tetragonal Ga₂AlP₃ (gallium aluminum phosphide) (I4̄m2, tetragonal), -1.6% biaxial strain in the (001) plane by GGA-PBE -> strain normal to the (001) plane 1.410 %
tetragonal Fe-Pt-Ni compound Fe₂Pt₃Ni₃ (P4mm, tetragonal), +2% biaxial strain in the (001) plane by GGA-PBEsol -> strain normal to the (001) plane -2.637 %
defect chalcopyrite ZnIn₂Te₄, +0.8% biaxial strain in the (001) plane by GGA-PBE -> strain normal to the (001) plane -0.746 %
tetragonal Mg-Cu compound Mg₂Cu₅ (I4/mmm, tetragonal), -1.5% biaxial strain in the (001) plane by GGA-PBE -> strain normal to the (001) plane 2.227 %
Sr2HfTiO6 (P4/mmm), -2% biaxial strain in the (001) plane by GGA-PBEsol -> strain normal to the (001) plane 1.052 %
In4P2AsSb (P-4m2), +1.5% biaxial strain in the (001) plane by GGA-PBEsol -> strain normal to the (001) plane -1.688 %
tetragonal KMnP (potassium manganese phosphide) (P4/nmm, tetragonal), -3% biaxial strain in the (001) plane by GGA-PBE (remark: not the ground state) -> strain normal to the (001) plane 2.585 %
tetragonal Ru-Ni-Al compound RuNiAl₂ (P4/mmm, tetragonal), +2% biaxial strain in the (001) plane by GGA-PBEsol -> strain normal to the (001) plane -1.363 %
rutile MgF₂, -1.6% biaxial strain in the (001) plane by GGA-PBE -> strain normal to the (001) plane 1.036 %
tetragonal TaRu, +1% biaxial strain in the (001) plane by GGA-PBE -> strain normal to the (001) plane -1.115 %
tetragonal Hf₂CN (P4/mmm, tetragonal), -0.8% biaxial strain in the (001) plane by GGA-PBEsol -> strain normal to the (001) plane 0.298 %
tetragonal Pt₂NCl (P4̄m2, tetragonal), +0.8% biaxial strain in the (001) plane by GGA-PBEsol -> strain normal to the (001) plane -0.832 %
tetragonal AlPO₄ (I4̄, tetragonal), -2% biaxial strain in the (001) plane by r²SCAN -> strain normal to the (001) plane 0.924 %
tetragonal ordered W₀.₅Mo₀.₅Ge₀.₅Si₁.₅ (P4mm, tetragonal), +2% biaxial strain in the (001) plane by r²SCAN -> strain normal to the (001) plane -0.674 %
tetragonal YSc₂InN₄ (yttrium scandium indium nitride) (I4̄m2, tetragonal), +1.5% biaxial strain in the (001) plane by r²SCAN -> strain normal to the (001) plane -0.983 %
tetragonal Mn-Fe-Co-Ni compound MnFeCo₃Ni₃ (P4̄m2, tetragonal), +1% biaxial strain in the (001) plane by GGA-PBE -> strain normal to the (001) plane -1.265 %
tetragonal LuBi₂O₄Cl (P4/mmm, tetragonal), -1% biaxial strain in the (001) plane by GGA-PBE -> strain normal to the (001) plane 0.665 %
β-MnO₂ (P4₂/mnm, tetragonal), -1.5% biaxial strain in the (001) plane by GGA-PBEsol -> strain normal to the (001) plane 1.139 %
ThCr2Si2-type PrCo₂Si₂, -0.8% biaxial strain in the (001) plane by GGA-PBE (remark: doubtful: the reference from which the result counts may be unsound) -> strain normal to the (001) plane -1.614 %
tetragonal C₃Si (P4̄m2, tetragonal), +1% biaxial strain in the (001) plane by GGA-PBEsol -> strain normal to the (001) plane -0.422 %
tetragonal Ti₃Hf₂C₂N₃ (I4/mmm, tetragonal), +0.8% biaxial strain in the (001) plane by GGA-PBE -> strain normal to the (001) plane -0.319 %
Ba2FeNbO6 (P4/mmm), +0.8% biaxial strain in the (001) plane by GGA-PBEsol -> strain normal to the (001) plane -0.778 %
tetragonal Ca-Co-Ag compound Ca₂CoAg (P4/mmm, tetragonal), -1% biaxial strain in the (001) plane by GGA-PBEsol -> strain normal to the (001) plane 1.221 %
tetragonal Al-Nb-Ru compound AlNbRu₆ (P4/mmm, tetragonal), +3.6% biaxial strain in the (001) plane by r²SCAN -> strain normal to the (001) plane -5.363 %